DFT results

According to B2GP-PLYP-D3(BJ)//ωB97X-D3(BJ), dissociative electron capture by gaseous InCl(NH$_3$) to give In(NH$_3$) + Cl⁻ (remark: not checked against measurements) has a thermodynamic threshold (T = 0 K) of 1.05 eV.
At the r2SCAN-D4//ωB97X-D3(BJ) level, the gas-phase ion-pair formation e⁻ + AlCl2(SH) → AlCl(SH)⁺ + Cl⁻ + e⁻ (remark: not checked against measurements) shows a thermodynamic threshold (T = 0 K) of 8.93 eV.